According to r2SCAN + transition-state theory with r2SCAN vibrations, TaSi2 (tantalum disilicide) (P6222) (no deviation from stoichiometry) (remark: this method missed its lab check on diffusion in compounds; a lower path may exist) has a Arrhenius activation energy at 300 °C of the net-transport (not tracer) diffusivity of Si (in the basal plane) of 2.50 eV, a log10 of the net-transport (not tracer) diffusivity of Si in cm²/s at 100 °C (in the basal plane) of -35.6, a log10 of the net-transport (not tracer) diffusivity of Si in cm²/s at 300 °C (in the basal plane) of -23.9, a log10 of the net-transport (not tracer) diffusivity of Si in cm²/s at 400 °C (in the basal plane) of -20.6, a prefactor of the net-transport (not tracer) diffusivity of Si (in the basal plane) of 0.01 cm²/s and an activation volume of the net-transport (not tracer) diffusivity of Si (in the basal plane) of 0.99 atomic volumes.